We ran PW91+U on AgCu₃O₂ [R3̄m, rhombohedral] and found that its calculated smallest direct gap is 0.804 eV.